First-principles data

diffusion of the pair of substitutional Ag and a vacancy on Al sites along the Σ5 (310)[001] symmetric tilt grain boundary in CsCl-type IrAl by RPBE (remark: not checked against measurements) → ΔE<sub>seg</sub> (reference: same defect in bulk IrAl, negative = segregation favored) -0.57 eV